First-principles data

## TiCo4Be3(211) surface (space group P4/mmm), non-spin-polarized
r2SCAN results
surface energy σ: 3.2 J/m2

## Sr3Zr2O7 (space group I4/mmm)
r2SCAN results
magnetization M: 0.0 μB/atom

## RuGe2 (space group Cmce)
r2SCAN results
shear modulus of elasticity: 73 GPa
Young's modulus E: 188 GPa

## N3S3F3 (space group R-3)
HSE06+D3 results
magnetization M: 0.0 μB/atom